Task: estimate the HSE06+D3(BJ) result for Hg3Sb2AsP3 (space group P31m) (remark: doubtful: it includes the strain energy of another functional's geometry).
Answer: E_mix (ref. HgAsP and HgSbP, both P3m1) 4.097 meV/atom